Simulation summary

monoclinic Au₃AgSn₃ (space group Cm, #8), +1% biaxial strain in the (100) plane by TM => N(E) within ~0.2 eV of EF 0.363 states/eV per atom, ⟨σ∥⟩ (tension positive) 0.935 GPa